AM05 predicts that a neutral arsenic-on-indium antisite defect in InGa$_{2}$As$_{3}$ (Pmm2) (pure-element reservoirs, 24-atom supercell) (remark: doubtful: it includes the strain energy of another functional's geometry) has a ΔE$_{f}$ of 1.61 eV.